In$_{4}$AlNAs$_{3}$Sb (Cm) was studied in GGA-PBEsol (remark: doubtful: the cell and its end members may not have kept one structure), where its mixing energy relative to Al$_{5}$NAs$_{3}$Sb and In$_{5}$NAs$_{3}$Sb in the Cm structure equals 27.32 meV/atom.